r2SCAN on HSE06 geometries predicts that La on Zr's site next to a vacancy of O in monoclinic ZrO2 [P21/c] (charge +2, spin 1/2, on the O site with 3 Zr at a mean 2.09 Å, about C1 symmetry, nucleus: Zr with 7 O at 2.04 to 2.62 Å, 2.62 Å from the atom with the most spin) (remark: the isotropic part lacks core polarization; in a test radical the isotropic part was over 25% off the all-electron value) has an axial ⁹¹Zr hyperfine coupling b (A∥ = a + 2b) of -0.26 MHz.